Simulation summary

1. ordered In$_{0.5}$Al$_{0.5}$YN$_2$ [P3m1, #156]: PW91 (remark: doubtful) m$_h$* (harmonic average over directions) 0.448 m₀
2. Sn2ZrHfO6 [R3m]: DFT (PBEsol) m$_h$* (harmonic average over directions) 0.892 m₀, Voigt–Reuss–Hill shear modulus 50.08 GPa, VRH-averaged elastic modulus E 132.4 GPa, second-order elastic constant C$_{11}$ 235.7 GPa, second-order elastic constant C$_{12}$ 122.8 GPa
3. Ag1 Cl4 Sb1 [P3m1, #156]: DFT (LDA) (remark: doubtful) m$_h$* (harmonic average over directions) 1.685 m₀
4. Sr2MgB2Se6 [C2/m]: DFT (PBEsol) m$_h$* (harmonic average over directions) 0.501 m₀
5. Ga1 N3 Sc1 Y1 [P3m1, #156]: DFT (PBE) m$_h$* (harmonic average over directions) 0.662 m₀
6. Mg4 O8 Si1 Ti1 [F-43m, #216]: PBEsol+U m$_h$* (harmonic average over directions) 2.175 m₀
7. Ge1 O2 Zn1 [Cmc2$_1$, #36], keeping the SnGeO$_2$ lattice: vdW-DF-cx m$_h$* (harmonic average over directions) 1.888 m₀
8. ordered AlSe$_{0.5}$S$_{0.5}$ [R3m, #160]: PBE+D3(BJ) m$_h$* (harmonic average over directions) 0.514 m₀, Voigt–Reuss–Hill shear modulus 19.78 GPa, VRH-averaged elastic modulus E 49.29 GPa, second-order elastic constant C$_{11}$ 103.1 GPa, second-order elastic constant C$_{12}$ 26.90 GPa
9. Ba1 O6 Pb1 Sn2 [P4/mmm, #123], pressurized to 15 GPa: DFT (PBEsol) (remark: doubtful) m$_h$* (harmonic average over directions) 1.311 m₀
10. Bi1 F4 Na1 [R-3m, #166]: r2SCAN+D3(BJ) (remark: doubtful) m$_h$* (harmonic average over directions) 3.624 m₀
11. MgZn5S6 [Cm], at 6 GPa: DFT (PBE) m$_h$* (harmonic average over directions) 0.510 m₀
12. ordered BeCdSe$_{0.5}$Te$_{1.5}$ [C2, #5]: DFT (PBE) m$_h$* (harmonic average over directions) 0.245 m₀